DFT results

At the DFT-PBEsol level, the Rh_Lu defect in lutetium orthovanadate (LuVO4) [C2/c] (1 in every 4 substituted) shows a net spin magnetisation per cell of 3.987 μ_B and a highest spin moment of any atom of 2.439 μ_B. According to vdW-DF-C09, Cu3Al intermetallic [P63/mmc] has a density of states within about 0.2 eV of the Fermi energy of 0.306 states/eV per atom. According to PET-OMat-S (machine-learned potential), Ba2Sr2Ga12Al3In [I4mm] has a ΔHf of -0.39 eV atom⁻¹. According to DFT (r2SCAN), the neutral H_i defect in calcium copper oxide (CaCu6O8) [Fm-3m] (30-site supercell) has a density of states within about 0.4 eV of the Fermi energy of 0.416 states/eV per atom. At the DFT (r2SCAN) level, the Si_As defect in molybdenum monoarsenide (MoAs) [P3m1] (1 in every 18 substituted) shows a density of states within about 0.4 eV of the Fermi energy of 0.458 states/eV per atom. At the HSE03+SOC level, the (10-10) surface of BaAg2Al intermetallic [P63/mmc] (7.9 Å thick film) (remark: doubtful: it includes the strain energy of another functional's geometry) shows a surface energy of 0.81 J/m^2. At the DFT (r2SCAN) level, the neutral Ba_Ca defect in ordered Ba0.875Ca0.125 [Fm-3m] (32-site supercell) shows a density of states within about 0.4 eV of the Fermi energy of 1.685 states/eV per atom. According to DFT (r2SCAN), a neutral Pt-on-Co antisite in CoPt4 [I4/mmm] (25-atom cell) (remark: doubtful) has a net spin magnetisation per cell of 14.42 μ_B.